Calculated properties

According to HSE06 on r2SCAN geometries, an O atom (bonded to 3 Ga at 1.85 to 2.04 Å) in amorphous indium gallium oxide with an atomic In:Ga ratio of 1:5 (quenched structure 5, no defects) (remark: such values missed their lab check; a learned potential made the glass) has an oxygen-17 quadrupolar coupling C_Q of 5.85 MHz.

According to HSE06 on r2SCAN geometries, an O atom (bonded to 2 In and 2 Ga; 2.47 Å from the defect) at interstitial H (charge -1; as H on metal; nearest metals In at 1.8 Å, In at 1.9 Å, Ga at 2.9 Å, Ga at 3.0 Å and Ga at 3.1 Å) in amorphous indium gallium zinc oxide with an atomic ratio of In:Ga:Zn = 3:2:1 (remark: such values missed their lab check; a learned potential made the glass; usually not the lowest form at this charge; includes a lasting rearrangement of the glass) has an oxygen-17 quadrupolar coupling C_Q of -3.02 MHz.

According to HSE06 on r2SCAN geometries, an O atom (bonded to 3 Ga; 2.75 Å from the defect) at interstitial H (charge +1; as a hydroxyl; nearest metals Ga at 2.3 Å, Ga at 2.4 Å, Ga at 2.7 Å, Ga at 2.7 Å and Ga at 3.0 Å) in amorphous Ga2O3 (remark: such values missed their lab check; a learned potential made the glass) has an oxygen-17 quadrupolar coupling C_Q of 4.46 MHz.

At the r2SCAN level, an O atom (bonded to 1 In and 2 Ga; to 1 In, 2 Ga and 1 Zn without the defect; 3.19 Å from the defect) at interstitial H (charge +1; as a hydroxyl; nearest metals Ga at 2.3 Å, In at 2.6 Å, In at 2.7 Å, In at 2.9 Å and In at 2.9 Å) in amorphous indium gallium zinc oxide with an atomic ratio of In:Ga:Zn = 2:3:1 (remark: such values missed their lab check; a learned potential made the glass) shows an oxygen-17 quadrupolar coupling C_Q of 4.99 MHz and an electric field gradient asymmetry parameter of 0.74.

According to r2SCAN, an O atom (bonded to 2 In and 2 Zn; 2.75 Å from the defect) at an O vacancy (charge 0; the missing O was bonded to 1 In and 2 Zn; nearest metals Zn at 1.6 Å, Zn at 1.7 Å, In at 1.8 Å, Zn at 2.8 Å and In at 3.0 Å) in amorphous indium gallium zinc oxide with an atomic ratio of In:Ga:Zn = 1:1:4 (remark: such values missed their lab check; a learned potential made the glass) has an oxygen-17 quadrupolar coupling C_Q of 2.90 MHz and an electric field gradient asymmetry parameter of 0.20.

According to r2SCAN, an O atom (bonded to 2 In and 1 Ga; 3.92 Å from the defect) at interstitial H (charge +1; as a hydroxyl; nearest metals In at 2.5 Å, Ga at 2.7 Å, In at 2.7 Å, In at 2.8 Å and Ga at 2.9 Å) in amorphous indium gallium oxide with an atomic In:Ga ratio of 1:1 (remark: such values missed their lab check; a learned potential made the glass) has an oxygen-17 quadrupolar coupling C_Q of 5.04 MHz and an electric field gradient asymmetry parameter of 0.13.

At the LAK on r2SCAN geometries level, an O atom (bonded to 2 Ga and 1 Zn; 3.08 Å from the defect) at interstitial H (charge -1; as H on metal; nearest metals Ga at 1.5 Å, Zn at 2.0 Å, Ga at 3.0 Å, Ga at 3.3 Å and Ga at 3.3 Å) in amorphous gallium zinc oxide with an atomic Ga:Zn ratio of 5:1 (remark: such values missed their lab check; a learned potential made the glass; usually not the lowest form at this charge; includes a lasting rearrangement of the glass; the sign means little, as η is near 1) shows an oxygen-17 quadrupolar coupling C_Q of -4.38 MHz.

According to LAK on r2SCAN geometries, an O atom (bonded to 1 Ga and 2 Zn; 2.37 Å from the defect) at an O vacancy holding one H (charge +1; as H on metal; the missing O was bonded to 2 Ga and 2 Zn; nearest metals Ga at 1.7 Å, Ga at 2.2 Å, Zn at 2.5 Å, Zn at 2.5 Å and Zn at 2.9 Å) in amorphous gallium zinc oxide with an atomic Ga:Zn ratio of 2:1 (remark: such values missed their lab check; a learned potential made the glass) has an oxygen-17 quadrupolar coupling C_Q of 5.10 MHz.

At the r2SCAN level, an O atom (bonded to 4 In at 2.12 to 2.35 Å) in amorphous indium gallium zinc oxide with an atomic ratio of In:Ga:Zn = 4:1:1 (quenched structure 5, no defects) (remark: such values missed their lab check; a learned potential made the glass) shows an oxygen-17 quadrupolar coupling C_Q of 1.88 MHz and an electric field gradient asymmetry parameter of 0.15.

According to LAK on r2SCAN geometries, an O atom (neighbours In at 2.20 Å (which has 4 O), In at 2.23 Å (6 O), In at 2.32 Å (5 O), In at 2.42 Å (5 O); 2.43 Å from the defect) at an O vacancy holding one H (charge +1; as H on metal; the missing O was bonded to 3 In; nearest metals In at 2.1 Å, In at 2.2 Å, In at 2.3 Å, In at 3.1 Å and In at 3.2 Å) in In2O3 with an amorphous structure (remark: such values missed their lab check; a learned potential made the glass; the sign means little, as η is near 1) has an oxygen-17 quadrupolar coupling C_Q of 2.18 MHz and an electric field gradient asymmetry parameter of 0.85.

At the HSE06 on r2SCAN geometries level, an O atom (bonded to 4 Zn at 1.95 to 2.03 Å) in amorphous In-Ga-Zn oxide (In:Ga:Zn = 1:1:2) (defect-free, quenched sample 8) (remark: such values missed their lab check; a learned potential made the glass) shows an oxygen-17 quadrupolar coupling C_Q of -1.82 MHz.

At the HSE06 on r2SCAN geometries level, an O atom (bonded to 2 In and 1 Ga; 3.90 Å from the defect) at interstitial H (charge -1; as H on metal; nearest metals Ga at 1.5 Å, Ga at 2.7 Å, Ga at 2.8 Å, Ga at 3.2 Å and Zn at 3.3 Å) in amorphous InGaZnO4 of low density (5.53 g/cm³) (remark: such values missed their lab check; a learned potential made the glass; usually not the lowest form at this charge; includes a lasting rearrangement of the glass) shows an oxygen-17 quadrupolar coupling C_Q of 5.63 MHz.

According to r2SCAN, an O atom (bonded to 4 In; 3.68 Å from the defect) at an O vacancy holding one H (charge +1; as H on metal; the missing O was bonded to 2 In and 1 Zn; nearest metals Zn at 1.8 Å, In at 2.1 Å, In at 2.6 Å, In at 3.7 Å and Zn at 3.8 Å) in amorphous indium zinc oxide with an atomic In:Zn ratio of 2:1 (remark: such values missed their lab check; a learned potential made the glass; includes a lasting rearrangement of the glass; the sign means little, as η is near 1) has an oxygen-17 quadrupolar coupling C_Q of 1.97 MHz and an electric field gradient asymmetry parameter of 0.98.

At the r2SCAN level, an O atom (bonded to 1 In and 3 Zn; to 1 In and 2 Zn without the defect; 3.00 Å from the defect) at an O vacancy holding two H (charge 0; as two H on metals; the missing O was bonded to 1 Ga and 3 Zn; nearest metals Zn at 1.9 Å, Zn at 2.0 Å, Zn at 2.5 Å, Ga at 3.2 Å and Zn at 3.3 Å) in amorphous In-Ga-Zn oxide (In:Ga:Zn = 2:1:3) (remark: such values missed their lab check; a learned potential made the glass) shows an oxygen-17 quadrupolar coupling C_Q of 4.03 MHz and an electric field gradient asymmetry parameter of 0.83.

According to r2SCAN, an O atom (bonded to 2 Ga and 2 Zn; to 1 In, 1 Ga and 2 Zn without the defect; 2.49 Å from the defect) at an O vacancy (charge 0; the missing O was bonded to 2 Ga and 1 Zn; nearest metals Ga at 1.3 Å, Zn at 1.9 Å, Ga at 2.7 Å, Zn at 2.8 Å and In at 3.4 Å) in amorphous In-Ga-Zn oxide (In:Ga:Zn = 2:1:2) (remark: such values missed their lab check; a learned potential made the glass; includes a lasting rearrangement of the glass) has an oxygen-17 quadrupolar coupling C_Q of 3.63 MHz and an electric field gradient asymmetry parameter of 0.40.

According to HSE06 on r2SCAN geometries, an O atom (bonded to 1 In and 2 Ga; 2.61 Å from the defect) at an O vacancy holding one H (charge -1; as H on metal; the missing O was bonded to 1 In and 2 Ga; nearest metals In at 1.8 Å, Ga at 1.8 Å, Ga at 2.4 Å, Ga at 3.2 Å and Ga at 3.3 Å) in amorphous indium gallium zinc oxide with an atomic ratio of In:Ga:Zn = 1:4:1 (remark: such values missed their lab check; a learned potential made the glass; metals trap two of the electrons, and in HSE06 such forms are almost never as stable as charge +1) has an oxygen-17 quadrupolar coupling C_Q of 5.24 MHz.

According to LAK on r2SCAN geometries, an O atom (bonded to 1 In and 2 Ga; to 3 In and 1 Ga without the defect; 2.78 Å from the defect) at an O vacancy with one H 2.8 Å away (charge -1; as H on metal; the missing O was bonded to 3 In; the metals nearest to the vacant site are In at 1.9 Å, In at 2.0 Å, In at 2.5 Å, In at 3.1 Å and In at 3.2 Å) in amorphous In-Ga-Zn oxide (In:Ga:Zn = 4:2:3) (remark: such values missed their lab check; a learned potential made the glass; metals trap two of the electrons, and in HSE06 such forms are almost never as stable as charge +1) has an oxygen-17 quadrupolar coupling C_Q of 2.69 MHz.

According to r2SCAN, an O atom (bonded to 2 In and 1 Ga at 1.83 to 2.18 Å) in amorphous In-Ga oxide (In:Ga = 2:1) (defect-free, quenched sample 6) (remark: such values missed their lab check; a learned potential made the glass) has an oxygen-17 quadrupolar coupling C_Q of 5.29 MHz and an electric field gradient asymmetry parameter of 0.36.

At the LAK on r2SCAN geometries level, an O atom (bonded to 4 Zn; 3.17 Å from the defect) at an O vacancy holding one H (charge -1; as H on metal; the missing O was bonded to 2 In and 2 Zn; nearest metals Zn at 1.8 Å, In at 1.9 Å, In at 1.9 Å, Zn at 2.5 Å and Zn at 3.1 Å) in amorphous indium gallium zinc oxide with an atomic ratio of In:Ga:Zn = 5:1:6 (remark: such values missed their lab check; a learned potential made the glass; the structure isn't a minimum in HSE06; metals trap two of the electrons, and in HSE06 such forms are almost never as stable as charge +1) shows an oxygen-17 quadrupolar coupling C_Q of -1.84 MHz.

At the HSE06 on r2SCAN geometries level, an O atom (bonded to 3 In at 2.06 to 2.16 Å) in amorphous indium zinc oxide with an atomic In:Zn ratio of 5:1 (quenched structure 4, no defects) (remark: such values missed their lab check; a learned potential made the glass) shows an oxygen-17 quadrupolar coupling C_Q of 5.12 MHz.

According to LAK on r2SCAN geometries, an O atom (bonded to 1 In and 3 Zn; 3.79 Å from the defect) at two interstitial H from a split H2 (charge 0; as one H on metal and a hydroxyl; the metals nearest to either H are Zn at 1.6 Å, Zn at 2.3 Å, Zn at 2.4 Å, Zn at 2.4 Å and Zn at 2.6 Å) in amorphous indium zinc oxide with an atomic In:Zn ratio of 1:3 (remark: such values missed their lab check; a learned potential made the glass) has an oxygen-17 quadrupolar coupling C_Q of 0.75 MHz.

According to LAK on r2SCAN geometries, an O atom (bonded to 4 In; 2.83 Å from the defect) at an O vacancy holding one H (charge -1; as H on metal; the missing O was bonded to 3 In and 1 Ga; nearest metals In at 1.8 Å, Ga at 1.9 Å, In at 2.4 Å, In at 2.8 Å and In at 3.4 Å) in amorphous indium gallium zinc oxide with an atomic ratio of In:Ga:Zn = 10:1:1 (remark: such values missed their lab check; a learned potential made the glass; it may ionize in a larger cell; metals trap two of the electrons, and in HSE06 such forms are almost never as stable as charge +1) has an oxygen-17 quadrupolar coupling C_Q of 2.30 MHz.

According to LAK on r2SCAN geometries, an O atom (bonded to 3 In and 1 Zn; 3.36 Å from the defect) at an O vacancy (charge 0; the missing O was bonded to 3 In; nearest metals In at 2.0 Å, In at 2.3 Å, In at 2.6 Å, Zn at 3.2 Å and Zn at 3.3 Å) in amorphous In-Zn oxide (In:Zn = 1:1) (remark: such values missed their lab check; a learned potential made the glass; it may ionize in a larger cell) has an oxygen-17 quadrupolar coupling C_Q of 1.57 MHz.

According to HSE06 on r2SCAN geometries, an O atom (bonded to 1 Ga and 3 Zn at 1.82 to 2.13 Å) in amorphous gallium zinc oxide with an atomic Ga:Zn ratio of 1:1 (quenched structure 5, no defects) (remark: such values missed their lab check; a learned potential made the glass; the sign means little, as η is near 1) has an oxygen-17 quadrupolar coupling C_Q of 1.15 MHz.